We ran hybrid DFT (HSE06) on interstitial H (charge 0; as H on metal; nearest metals Zn at 1.7 Å, Zn at 1.9 Å, Zn at 2.7 Å, In at 3.0 Å and Zn at 3.1 Å) in amorphous In-Ga-Zn oxide (In:Ga:Zn = 3:1:2) (remark: not checked against measurements; a learned potential made the glass; the structure isn't a minimum in HSE06) and found that its energy relative to the mean of the two neighbouring charge states (positive if this form is never stable, counting only the hydride at -1) is 2.19 eV.

When interstitial H (charge 0; as a hydroxyl; nearest metals Ga at 2.4 Å, Ga at 2.6 Å, In at 2.7 Å, In at 2.8 Å and Ga at 2.8 Å) in amorphous In-Ga-O with In:Ga = 1:1 is calculated with hybrid DFT (HSE06) (remark: not checked against measurements; a learned potential made the glass), the energy relative to the mean of the two neighbouring charge states (positive if this form is never stable, counting only the hydride at -1) is 0.30 eV.